Calculated properties

Q: What does DFT (r2SCAN) give for Al replacing Ti adjacent to N replacing O in anatase (O$_{2}$Ti) (charge +1, C1 but nearly Cs symmetry)?
A: The N-O bond distance at the defect site is 1.339 Å, the average distance between the defect Al atom and 2 neighboring O atoms is 1.778 Å and the total spin magnetic moment is 1 μ_B.